## HfO2/GaAs(110), Hf atom (bonded to 6 O at 1.99 to 2.36 Å; 2.2 Å into the amorphous HfO2 from the interface) in a stack
HSE06 results
remark: one small model of the interface
ground-state intrinsic atomic orbital charge q_IAO of Hf: 1.60 e